DFT results

Crystal; Symmetry; System; Theory; Remark; Result
RbTlCu4Cl4I2; Pm; -; PET-MAD-S 1.6 (machine-learned potential); -; lowest optical phonon at the zone centre (negative if imaginary) 26.69 cm⁻¹
ZrFeOs2B2; Cmmm; 120° spiral magnetic order; DFT-PBEsol; doubtful; energy relative to the parallel start 45.35 meV per Fe atom
Zr3GaN; Cmcm; +1% uniaxial deformation along [001]; AM05; -; density of states within about 0.2 eV of the Fermi level 0.594 states/eV per atom
MnCo2InN; P4/mmm; -0.8% uniaxial strain along [001]; DFT-HSE06; -; largest spin moment on one atom 3.628 μB
LaNiSb; P63/mmc; biaxially strained by +2.4% in the (10-10) plane; DFT-r2SCAN; -; volume 24.3 Å³ per atom
NaBaZnSb; F-43m; -; mBJ; -; mean electron mass 0.24 electron masses
Cr7Ga3; C2/m; -; DFT-r2SCAN; doubtful; "longitudinal speed of sound in a polycrystal 5.299 km/s; transverse speed of sound in a polycrystal 3.322 km/s; elastic Debye temperature 451.0 K"
Sc2BiSe; Pmmn; -; DFT-HSE06; -; calculated band gap 0.00 eV
3R-Lu2CCl2; -; +2% uniaxial deformation along [1-100]; DFT-r2SCAN; -; calculated band gap 1.19 eV
Nb2MoO8; Cmm2; in the V2MoO8 lattice; PBEsol0; -; "calculated smallest direct gap 3.924 eV; median energy of the optical transitions 8.537 eV"
BaCaAsBr; R-3m; -; DD-r2SCANH; -; calculated band gap 3.40 eV
InCrGaF6; C2; -; PET-OMat-S (machine-learned potential); -; volume 17.4 Å³ per atom